Computed values

monoclinic TlSc3Te5 (C2/m, No. 12), (10-1) face | r²SCAN | surface energy per unit area 0.3 J/m²